DFT results

PBEsol predicts that NbRh5Si [P4/mmm, #123] has a density of states within about 0.4 eV of the Fermi energy of 0.727 states/eV per atom.

LDA predicts that Ru3CuAl4 [P4/mmm, #123] has a density of states within about 0.4 eV of the Fermi energy of 0.412 states/eV per atom.

PBEsol predicts that In on the Ag site in Mo6CoAg [Pm-3, #200] (sublattice concentration 1/4) (remark: doubtful) has a total magnetization of the cell of 4.436 μB.

PBEsol gives an Y2PdGa(110) slab [Fm-3m, #225] (5.0-Å-thick slab) a density of states within about 0.2 eV of the Fermi energy of 1.009 states/eV per atom.